{"formula": "Sc₂RuCd", "sg": "#123", "xc": "anisotropic Eliashberg theory in r2SCAN", "anisotropic Eliashberg Tc (r2SCAN, with any spin-orbit correction) [K]": 0.0}